Simulation summary

* CsK2IrH6 in Fm-3m: r2SCAN VB1–VB2 splitting 0.00 eV
* Rb2K3TeO6 in C2/m: r2SCAN formation energy from the elements -1.45 eV per atom